Simulation summary

GdNbB4 [P6/mmm]
functional: r2SCAN meta-GGA
energy of formation: -0.75 eV per atom

(NS2F2)(BF4) [Imm2]
functional: r2SCAN+D4
volume: 17.8 Å³ per atom

Ba2BiSbO6 [R-3]
functional: HSE06 hybrid DFT
calculated band gap: 2.87 eV

CsCrCl3 [I4/mcm]
functional: r2SCAN+U
net moment: 0.80 μB per atom

NiSi3P4 [I-42m]
functional: HSE06 hybrid DFT
calculated least direct gap: 1.00 eV

Hf5BeTe2 [I4/mcm], no spin
functional: r2SCAN+rVV10
density: 12.19 g/cm³
cohesive energy: 5.74 eV/atom
states at Fermi level: 0.466 per eV per atom

Cs2Pd3F12 [P-4m2]
functional: r2SCAN meta-GGA
largest atomic moment: 1.33 μB
magnetisation: 0.01 T
size of the spin polarisation at Fermi level: 76 %
lead of parallel spins over the best other order: -13.6 meV per magnetic atom

CsV2F6 [Imma]
functional: r2SCAN+U
spin polarisation of a current along its best direction: 0.0 %
largest altermagnetic splitting: 0.00 eV
mean altermagnetic splitting: 0.000 eV
lead of the best altermagnetic order over the best other: -32.6 meV per magnetic atom